Calculated properties

InRhF6 (space group R-3), Co_Rh, 1 in 4 by LDA+U => total magnetic moment per cell 4 μ_B, largest atomic spin magnetic moment 3.027 μ_B
CaAuBi2 (100) surface (space group P4/nmm), 11.7 Å film by hybrid DFT (HSE06) => WF 3.9 eV
AuCu6Sn5 (space group P-6m2), neutral V_Sn (site 3 of 3), 36-atom cell, from the pure elements by DFT-PBEsol => defect formation enthalpy ΔHf 1.8 eV
Sc2Rh4Pt2B (101) surface (space group I4/mmm), 18.4 Å film by DFT (r2SCAN) => WF 4.8 eV
Nb2Mn3Pt (space group P63/mmc) by DFT-PBEsol => N(E) within ~0.4 eV of EF 1.006 states/eV per atom
RaAs2O6 (space group P-31m), (10-11) surface, 7.0 Å film by DFT (r2SCAN) => E_vac − E_CBM 2.3 eV
NbWPtAl3 (space group R3m) by DFT (r2SCAN) => Debye temperature from elastic constants 473.5 K
NbMo (311) surface (space group Fd-3m), 7.7 Å film by HISS (remark: doubtful: it includes the strain energy of another functional's geometry) => surface energy per unit area 3.3 J/m²
V2MoGe2 (space group P4/mbm) by hybrid DFT (HSE06) => average volume per atom 14 Å³ per atom
BaLu2O4 (space group I41/amd), P substituting for O, 1 in 16 by DFT (r2SCAN) => substitution energy 6.0 eV
Y2GeCl2, neutral Cl-on-Ge antisite in a sheet, 45-atom cell, from the pure elements by r2SCAN+rVV10+SOC (remark: doubtful: it includes the strain energy of another functional's geometry) => defect formation enthalpy ΔHf -1.2 eV
MnFeSi2 (space group P4/mmm) by r2SCAN+rVV10 => N(E) within ~0.4 eV of EF 0.693 states/eV per atom